β-Si3N4 in P63/m, interstitial Si, net spin 0 μB at charge -2 and 1 μB at charge -3 by DD-r²SCAN (remark: a lower electronic state was found; such values missed their lab check) -> vertical optical transition energy for electron ionization at q = -3 2.90 eV, vertical photoluminescence energy for hole capture at charge -3 4.05 eV
amorphous InGaZnO4, Ga atom (bonded to 4 O; 2.99 Å from the defect) at an O vacancy holding one H (charge +1; as H on metal; the missing O was bonded to 3 In and 1 Zn; nearest metals Zn at 2.1 Å, In at 2.1 Å, In at 2.6 Å, In at 2.8 Å and Ga at 3.0 Å) by LAK on r²SCAN geometries (remark: such values missed their lab check; a learned potential made the glass; the structure isn't a minimum in HSE06) -> ⁷¹Ga NMR quadrupolar coupling parameter C_Q -15.9 MHz
a-HfO2 slab with 6.7 surface OH per nm², reaction O-[C4H12NSi]* + HfCp2Cl2 → O-Hf(C5H5)2Cl* + [C4H12NSi]Cl (HfCp2Cl2 = dichlorobis(cyclopentadienyl)hafnium) at a full inhibitor layer of bis(dimethylamino)dimethylsilane (bound by SiMe2(NMe2)2 + H* → SiC4H12N* + C2H7N; 1.7 per nm²), less one molecule per cell,, 1.19 nm² periodic slab, gas held at 10 Pa by transition-state theory on r²SCAN+rVV10 (remark: not checked against measurements; an unconfirmed saddle; one patch of a glass that a learned potential made; with estimated vibrations) -> log10 of the pre-exponential factor for the reaction from the adsorbed state in s⁻¹ at 250 °C 13.4, log10[k(250 °C)/s⁻¹] for the adsorbed precursor state reacting -10.8
α-cristobalite SiO2(101) with 4.9 single silanols per nm², etch step (*O)3SiCl + HCl(g) → (*O)2SiCl2 + *OH (HCl breaking the Si-O back bond), 1.63 nm² cell by HSE06-D3(BJ)//r²SCAN+rVV10 with a CCSD(T) cluster correction (remark: not checked against measurements) -> E_ads of the reactant (negative if bound) -0.34 eV, E_rxn (product minus isolated reactants) 1.02 eV
Si(001)-(2×1) with all other surface sites capped by H, reaction Si3H8(g) → Si2H5* + SiH3* (dissociative adsorption) at the two atoms of one dimer (bare Si and bare Si), 2.36 nm² surface cell by transition-state theory on r²SCAN+rVV10 (remark: this method missed its lab check on barriers; a lower path may exist) -> log10 of the reaction rate per free site in s⁻¹ from the gas at 1 Torr and 400 °C 0.2, log10 of the reaction rate per free site in s⁻¹ from the gas at 1 Torr and 600 °C 0.4, log10 of the reaction rate per free site in s⁻¹ from the gas at 1 Torr and 800 °C 0.5, log10 of the reaction rate per free site in s⁻¹ from the gas at 1 Torr and 1000 °C 0.7, log10 of the rate constant in s⁻¹ from the adsorbed state at 400 °C 8.7, log10 of the rate constant in s⁻¹ from the adsorbed state at 600 °C 9.7
unpassivated (111)-oriented CoSi2 with a terminal Si-Co-Si trilayer, butanethiol adsorbed, 1.10 nm² supercell by transition-state theory on r²SCAN+rVV10 (remark: not checked against measurements) -> activation energy for molecular desorption from the Arrhenius equation at 250 °C 1.19 eV, log10 of the pre-exponential factor for molecular desorption in s⁻¹ at 250 °C 17.9, decadic logarithm of the molecular desorption rate constant in s⁻¹ at 150 °C 3.7, decadic logarithm of the molecular desorption rate constant in s⁻¹ at 250 °C 6.4, decadic logarithm of the molecular desorption rate constant in s⁻¹ at 350 °C 8.2, decadic logarithm of the molecular desorption rate constant in s⁻¹ at 450 °C 9.5
atomic hydrogen adsorbed on ruthenium (0001) by rev-vdW-DF2 (remark: this method missed its lab check) -> formation energy referenced to gas-phase H2 -0.62 eV
ordered Hf0.5Zr0.5O2 in Pc, #7, Ga dopant on a Hf site, net magnetization 1 μB (q = -2), 0 μB (q = -3) by r2SCAN (remark: one charge is never the lowest (negative U); the same atoms are lower as another defect; the host also self-traps holes; such values missed their lab check) -> PL FWHM (0 K, hole capture, initial charge -3) 0.53 eV
formation of CH3CH2CH2CH2* and an adsorbed hydrogen atom from CH3CH2CH2CH3* on silicon-terminated C49-type TiSi2(021) (Miller indices for a < c < b) by harmonic transition-state theory on RPBE//rev-vdW-DF2 -> log10 k_b (s⁻¹ per site, unit coverages) at 300 °C -4.1, common logarithm of the reaction probability per molecule striking the surface from the gas at 300 °C -22.2
fourth intermediate in the aqueous cleavage of the Si-O bond of Si(OSiH3)F2-OSiH3 (a cluster model of SiO2) by NH2OH (by its O), 3 further explicit waters, etchant at 1 mol/L, associative path; at this point: adduct by ωB97M-V/SMD//B3LYP-D4 -> Si(central)–O(leaving) Wiberg index 0.34, IAO atomic charge at the Si centre 1.89 e, intrinsic atomic orbital (IAO) charge of the departing oxygen -0.84 e
amorphous Al2O3 with 7.2 OH per nm², reaction O-H* + MoOF4 → O-MoOF3* + HF, 1.11 nm² cell by ωB97M-V//r²SCAN+rVV10 (remark: not checked against measurements; one patch of a glass that a learned potential made; other bonds change too; the slab has a lower form) -> ΔE_rxn (separated reactants → adsorbed products) -1.65 eV, ΔE, separated reactants → separated products -1.19 eV, product desorption energy 0.46 eV
clean W(110), reaction SiH2(NEt2)2 → SiH(NEt2)2* + H* (SiH2(NEt2)2 = bis(diethylamino)silane) at a full inhibitor layer of (dimethylamino)trimethylsilane (bound by SiMe3(NMe2) → SiC5H14N* + ½ H2; 2.0 per nm²), less one molecule per cell,, 1.48 nm² periodic slab, gas held at 10 Pa by transition-state theory on r²SCAN+rVV10 (remark: not checked against measurements; with estimated vibrations) -> activation energy for reaction out of the adsorbed state from the Arrhenius equation at 250 °C 0.05 eV, log10 of the pre-exponential factor for the reaction from the adsorbed state in s⁻¹ at 250 °C 13.1, log10[k(250 °C)/s⁻¹] for the adsorbed precursor state reacting 12.6, log10 of the rate constant of the reverse reaction in s⁻¹ at 250 °C 10.9, log10 of the reaction probability at 250 °C 0.0
amorphous In-Ga-Zn oxide (In:Ga:Zn = 1:3:6), In atom (with a share of the trapped electrons; neighbours O at 2.14, 2.20, 2.27 and 2.35 Å; nearest metal Zn at 2.58 Å; 3.4 Å from the defect) at an O vacancy holding one H (charge -1; as H on metal; the missing O was bonded to 1 In, 1 Ga and 1 Zn; nearest metals Ga at 2.1 Å, Zn at 2.3 Å, Zn at 3.1 Å, In at 3.4 Å and Zn at 3.5 Å) by HSE06 on r²SCAN geometries (remark: such values missed their lab check, which had only other elements; a learned potential made the glass; it may ionize in a larger cell; metals trap two of the electrons, and in HSE06 such forms are almost never as stable as charge +1) -> ¹¹⁵In quadrupolar coupling constant C_Q 245 MHz, quadrupole asymmetry parameter η 0.41
CC(C)O(a) → CCO(a) + C(a) on the molybdenum (110) surface by optB88-vdW//rev-vdW-DF2 (remark: the same calculation in rev-vdW-DF2 missed its lab check) -> activation energy from the adsorbed reactant 0.71 eV
CH2C(C)OH/Cu(111) adsorption system by rev-vdW-DF2 -> minimum adsorbate–surface C–Cu distance 1.91 Å, longest C-C bond length in the adsorbate 1.44 Å, C–H bond length in the adsorbate 1.09 Å, C–O bond length in the adsorbate 1.37 Å, O–H bond length in the adsorbate 0.98 Å
gas-phase reaction SiI(CH3)3 → SiI(CH3)2 + CH3 by a collision-limit estimate on ωB97M(2)//PBE0-D3(BJ) with Lindemann falloff (remark: not checked against measurements) -> upper bound on the rate constant as log10(k/s⁻¹), 300 °C, 100 Pa N2 -16.3
vapor-phase elimination of atomic H from SiH2(C2H4) to give SiH(C2H4) by CCSD(T)//ωB97X-D3(BJ) (remark: not checked against measurements) -> bond dissociation energy at 0 K 3.90 eV
Ni-terminated δ-Ni2Si(100) with Ti substituted for one Ni atom 4.4 Å below the surface, cell edges b₀ < a₀ < c₀ by rev-vdW-DF2 (remark: this method missed its lab check on pure metals; the clean slab may be magnetic) -> substitution energy of Ti for Ni relative to solid Ti and ferromagnetic bulk Ni 0.12 eV
NbPtGe in Pnma, r2SCAN structure, axes b < a < c by r2SCAN -> Sharvin conductance per unit area through the (111) plane 0.357 ×10¹⁵ S/m²
Sr2TiO4 in the Ruddlesden-Popper structure, (001)-oriented film under -1% biaxial strain, space group I4/mmm, axes of the ideal Ruddlesden-Popper cell with a ≤ b, single domain, 0 K, constant strain by LDA (remark: the same calculation in r2SCAN+rVV10 missed its lab check) -> large-signal out-of-plane permittivity over ±1 MV/cm 19.8, induced polarization along the film normal at E = 1 MV/cm 1.67 μC cm⁻², energy density ∫E dP on charging to 1 MV/cm along the surface normal 0.83 J/cm³
amorphous In-Ga-Zn oxide (In:Ga:Zn = 2:3:1), O atom (bonded to 2 Ga and 1 Zn; 3.14 Å from the defect) at an O vacancy holding one H (charge +1; as H on metal; the missing O was bonded to 1 In and 2 Ga; nearest metals Ga at 2.0 Å, In at 2.0 Å, Ga at 2.4 Å, Ga at 3.5 Å and Zn at 3.5 Å) by r2SCAN (remark: not checked against measurements; a learned potential made the glass; without the cell's charged background, about 0.2 eV higher per unit of positive charge; with the core hole its sign may differ) -> initial-state oxygen 1s core-electron binding energy minus its mean value in the film without defects -0.29 eV, initial-state contribution to the O 1s binding energy shift, referenced to the same atom with no defect present 0.07 eV
wurtzite AlN co-doped with Mg (25% of cation sites) and Ti (25% of cation sites), 0 GPa, one Al24Mg12Ti12N48 quasirandom supercell, spatially uniform +P to −P switching through P6_3/mmc by r2SCAN (remark: not checked against measurements; probably an upper bound) -> ferroelectric switching barrier 50.4 meV per formula unit
gaseous dichlorodioxotungsten (WO2Cl2), Cl atom (bonded to W; one of 2 alike), isolated-molecule calculation by r²SCAN on r²SCAN+rVV10 geometries -> Q_Bader of Cl (ground state) -0.48 e, Q_Bader of Cl (final state, incl. core-hole charge) 0.17 e
splitting of chemisorbed SiI2N(CH3)2 into adsorbed SiIN(CH3)2 and an iodine adatom on Si-terminated Mo3Si(110) by harmonic transition-state theory on RPBE//rev-vdW-DF2 (remark: the saddle has no imaginary mode on a rigid slab) -> log10 of the rate constant of the forward reaction in s⁻¹ at 200 °C 11.2, log10 of the rate constant of the forward reaction in s⁻¹ at 300 °C 11.3, log10 of the rate constant of the forward reaction in s⁻¹ at 400 °C 11.3, log10 k_b (s⁻¹ per site, unit coverages) at 300 °C 13.1